- tetragonal lanthanum ruthenium iron phosphide (LaRuFeP2) in I-4m2, no. 119, (100) facet, d_slab = 9.8 Å: HISS (remark: doubtful: it includes the strain energy of another functional's geometry) surface energy 1.88 J m-2
- Sc3PTe in P21/m, (010) surface, 5.8 Å film: PET-MAD-S 1.6 (machine-learned potential) surface energy 1.30 J m-2
- (11-20) hexagonal ordered BaZnSi0.5Sn0.5 surface in P-6m2, no. 187, d_slab = 6.7 Å: HSE06 hybrid DFT (remark: doubtful: it includes the strain energy of another functional's geometry) surface energy 0.75 J m-2
- (10-10) hexagonal Pd6Ge2As surface in P-62m, no. 189, d_slab = 11.9 Å: r2SCAN+rVV10 surface energy 1.68 J m-2
- (110) fluorite-type RaF2 surface, d_slab = 11.2 Å: r2SCAN meta-GGA surface energy 0.45 J m-2
- orthorhombic titanium tungsten boride (TiWB2) in Pmc21, no. 26, (010) facet, d_slab = 13.4 Å: rev-vdW-DF2 (remark: doubtful: it includes the strain energy of another functional's geometry) surface energy 4.32 J m-2
- (10-10) hexagonal intermetallic TaPd3 surface in P63/mmc, no. 194, d_slab = 14.2 Å: r2SCAN meta-GGA surface energy 1.81 J m-2
- (11-20) rhombohedral RbSbTe2 surface in R3m, no. 160, d_slab = 4.4 Å: WC (remark: doubtful: it includes the strain energy of another functional's geometry) surface energy 0.25 J m-2
- (11-20) rhombohedral ordered Cd0.8Zn0.2S0.8Te0.2 surface in R3m, no. 160, d_slab = 4.1 Å: r2SCAN meta-GGA surface energy 0.27 J m-2
- rhombohedral magnesium nitride (Mg3N2) in R-3c, no. 167, (11-20) facet, d_slab = 10.8 Å: BEEF-vdW (remark: doubtful: it includes the strain energy of another functional's geometry) surface energy 1.58 J m-2
- (100) tetragonal intermetallic NbPd4 surface in I4/m, no. 87, d_slab = 9.4 Å: r2SCAN+rVV10 surface energy 2.46 J m-2
- (010) monoclinic Ge3Se2Te surface in P21/m, no. 11, d_slab = 8.1 Å: DFT (PBEsol) surface energy 0.28 J m-2